Formula; Case; Functional; Remark; Result
Mo(C₆H₆)₂ adsorbed on C₆H₆-precovered Mo(321) with 1.2 C₆H₆ per nm²; 1.67 nm² cell; rev-vdW-DF2; "this method missed its lab check on clean surfaces; an adsorbate's ring lies on the surface, and has nearly left its metal"; "adsorption energy (negative values indicate binding) -4.52 eV; adsorption energy relative to that on the clean surface (positive = destabilized) 0.78 eV"
Zn(C₂H₅)₂ on Ir(111) with 2.5 Me-amd nm⁻² preadsorbed; 1.61 nm² cell, Me-amd: N,N'-dimethylacetamidinate; optB88-vdW//rev-vdW-DF2; "the same calculation in rev-vdW-DF2 missed its lab check on clean surfaces; an adsorbed state may be short-lived"; adsorption energy (negative values indicate binding) -1.30 eV
Ru(dmpd)2 adsorbed on Ru(10-15) precovered with 5.9 CO per nm²; 1.69 nm² cell, dmpd: 2,4-dimethylpentadienyl; optB88-vdW//rev-vdW-DF2; the same calculation in rev-vdW-DF2 missed its lab check on clean surfaces; adsorption energy (negative values indicate binding) -3.34 eV
CH₃ adsorbed on silicon-terminated RhSi(011) with the MnP structure (lattice axes b < a < c) and a precoverage of 12.6 Si per nm²; 1.58 nm² cell; r²SCAN+rVV10//rev-vdW-DF2; "the same calculation in rev-vdW-DF2 missed its lab check on clean surfaces; the search may have missed a lower arrangement of the layer"; "adsorption energy (negative values indicate binding) -2.67 eV; adsorption energy relative to that on the clean surface (positive = destabilized) -0.08 eV"
N₂ on Rh(111) with 2.5 Me-amd nm⁻² preadsorbed; 1.57 nm² cell, Me-amd: N,N'-dimethylacetamidinate; rev-vdW-DF2; this method missed its lab check on clean surfaces; adsorption energy (negative values indicate binding) -0.70 eV
surface-bound SiF₄ on silicon-terminated Mo₅Si₃(110); -; optB88-vdW//rev-vdW-DF2; the same calculation in rev-vdW-DF2 missed its lab check; "adsorption energy (negative values indicate binding) -0.30 eV; formation energy referenced to gas-phase HF, SiH₄ and H₂ -5.66 eV"
adsorbed CH₃ on CoAl(110) (mixed Al/Co termination, 17.6 Co/nm² preadsorbed); 0.91 nm² cell; optB88-vdW//rev-vdW-DF2; the same calculation in rev-vdW-DF2 missed its lab check on clean surfaces; "adsorption energy (negative values indicate binding) -2.33 eV; adsorption energy relative to that on the clean surface (positive = destabilized) -0.15 eV"
SiH2Cl2 adsorbed on Si-terminated CoSi2(111) precovered with 1.3 iPr-amd per nm²; 1.49 nm² cell, iPr-amd: N,N'-diisopropylacetamidinate; RPBE//rev-vdW-DF2; the same calculation in rev-vdW-DF2 missed its lab check on clean surfaces; adsorption energy (negative values indicate binding) 0.25 eV